Crystal & Symmetry & System & Method & Remark & Isotropic hyperfine coupling constant of ⁶⁷Zn [MHz] & ⁶⁷Zn anisotropic hyperfine constant b (A∥ = a + 2b) [MHz] \\
\hline
wurtzite ZnO & P63mc & Ag on Zn's site, charge +1, spin 1, about Cs symmetry, nucleus: Zn with 4 O at 1.95 to 2.01 Å, 3.41 Å from the atom with the most spin, mean of 2 alike & HSE06 hybrid DFT & the isotropic part lacks core polarization & -5.88 & -0.63 \\
InGaZnO4 & #10 & gallium–nitrogen complex (Ga_Zn–N_O), Ga and Zn ordered in rows, charge +1, spin 1/2, on the O site with 2 Ga and 2 Zn at a mean 2.03 Å, about Cs symmetry, nucleus: Zn with 4 O at 1.93 to 2.02 Å, 2.55 Å from the atom with the most spin & r2SCAN on HSE06 geometries & the isotropic part lacks core polarization & -18.8 & 2.58 \\